Simulation summary

* gaseous [LiI]2, name: lithium iodide dimer: ωB97X-D3(BJ) Hirshfeld charge on each Li atom 0.35 e, Hirshfeld charge on each I atom -0.35 e